Simulation summary

* bare, unpassivated (-111) surface of the monoclinic polymorph of ZrO₂, O atom (bonded to C, and to Zr of the surface) of intact adsorbed EtCOOH, adsorption density 0.75 nm⁻²: r2SCAN+rVV10 (remark: at best metastable, as a reacted form is lower; a bond of the surface opens) interatomic distance between bonded O and C atoms 1.33 Å, oxygen–zirconium bond distance to the surface 2.05 Å, height above the topmost non-hydrogen atom of the adsorbate-free surface 0.7 Å
* fluorinated monoclinic HfO2(001), with 7.6 bridging F per nm², O atom (in C6H15O3Si; bonded to C and Si, and to Hf of the surface) of reacted Si(OEt)4 (split into C6H15O3Si (on Hf and O) and C2H5O (on Hf)), coverage 0.95 per nm²: r2SCAN+rVV10 (remark: one of several forms of this termination; the surface is metastable, as it has a lower form; other products may be lower) interatomic distance between bonded O and C atoms 1.49 Å, interatomic distance between bonded O and Si atoms 1.68 Å, oxygen–hafnium bond distance to the surface 2.33 Å, height above the topmost non-hydrogen atom of the adsorbate-free surface 1.0 Å
* anatase TiO₂(001) hydroxylated to 4.7 terminal OH groups/nm², O atom (in CH3O; bonded to C, and to Ti of the surface; accepting an H bond from O) of the adsorbed product of the step OH* + MeOH → OMe* + H2O, adsorption density 0.78 nm⁻²: r2SCAN+rVV10 (remark: the real surface's full reconstruction is left out; the product may have lower forms) interatomic distance between bonded O and C atoms 1.43 Å, oxygen–titanium bond distance to the surface 1.83 Å, acceptor···H separation in the H bond accepted from O–H 1.59 Å, height above the topmost non-hydrogen atom of the adsorbate-free surface 0.0 Å